Simulation summary

* Hf3Zr2TiAu3Cu3 (Cmm2): HSE06 hybrid DFT heat of formation -0.3 eV/atom
* Mg3Pd2 (P-3m1, No. 164): HSE06 hybrid DFT heat of formation -0.7 eV/atom
* BaAg2SiS2Te2 (C2): SevenNet-l3i5 (machine-learned potential) heat of formation -0.7 eV/atom
* B3AlP2Sb2 (P3m1, No. 156): DFT (PBEsol) heat of formation 0.1 eV/atom